{"formula": "transition state of the gas-phase ligand exchange Ir(C2H4)2Cp + AlCl3 → Ir(C2H4)2Cl + AlCpCl2", "case": "2-step reaction in the singlet state, step 1", "xc": "ωB97X-D3(BJ)", "imaginary-mode wavenumber (magnitude) [cm^-1]": 124, "Hirshfeld charge of the first reactant fragment [e]": 0.38}
{"formula": "the transition state of the gas-phase oxygen transfer MoO2Br2 + CO → MoOBr2 + CO2", "case": "triplet path", "xc": "ωB97X-D3(BJ)", "imaginary-mode wavenumber (magnitude) [cm^-1]": 465, "length of the additional Mo-C bond between the two reactants [Å]": 2.25, "order of the additional molybdenum-carbon bond between the two reacting species from Mayer analysis": 0.34, "Hirshfeld charge of the first reactant fragment [e]": -0.18, "spin density summed over the first reactant's atoms": 1.76}